| Crystal | Space group | Method | E_form [eV/atom] |
|---|---|---|---|
| LiMnVO4 | Cmcm | r²SCAN+rVV10 | -2.47 |
| Hf2Ir6B | P4/mmm | r2SCAN | -0.86 |
| CaBe3O4 | C2 | r2SCAN | -2.84 |
| Y12Ga7 | Im-3 | r2SCAN | -0.47 |
| Gd2PtBi | Pm-3m | r2SCAN | -0.91 |
| MnRhIr | Imm2 | r2SCAN | -0.23 |
| K4Co3F12 | P4/mmm | r²SCAN+U | -2.63 |
| LiBeN | Pnma | r²SCAN+rVV10 | -0.93 |